First-principles data

rev-vdW-DF2 predicts that the band of the bend of SiH bonded to Si (one mode per cell) at the reacting site after the step Si2H5* → SiH* + SiH4(g) (at two bonded surface atoms (Si-Si2H5 and Si-H)) on (110)-oriented silicon with hydrogen surface termination outside the reaction site (1.3 nm² cell) (remark: the product may have lower forms) has a harmonic frequency ω of 542 1/cm.

r2SCAN+rVV10 gives the band of the antisymmetric C-H stretch of CH3 bonded to N (the lower in wavenumber of 2 such; 2 modes per cell) at the reacting site after the step O-H* + SiMe2(NMe2)2 → O-SiMe(NMe2)2* + CH4 on α-cristobalite SiO2(101) with 4.9 single silanols per nm² (1.6 nm² cell) (remark: such values missed their lab check in r2SCAN+rVV10; the product may have lower forms) an intensity-weighted band center in the harmonic approximation of 2997 1/cm, a Morse-estimated fundamental ν01 of 2870 1/cm and an ω_harm (D in place of H) of 2219 1/cm.